DFT results

Within ωB97X-D3(BJ), gaseous HfCl3(OAc)⁻ (doublet, anion of: (acetato)trichlorohafnium) is found to have a Hirshfeld spin population on the acetato ligand of 0.06.